DFT results

| Compound | Case | Functional | Electronic DOS in a window of about ±0.4 eV centered on the Fermi energy [states/eV per atom] | net μ_spin per cell [Bohr magnetons] | Largest on-site spin moment [Bohr magnetons] |
|---|---|---|---|---|---|
| L21 VCo₂Al | neutral vacancy on the vanadium sublattice (v_V), 32 atoms/cell | DFT-PBEsol | 0.753 | 10.94 | 0.769 |